Computed values

- YVO4 (Cmcm): SCAN (remark: doubtful: it includes the strain energy of another functional's geometry) total energy with respect to the I41/amd structure 98.00 meV per atom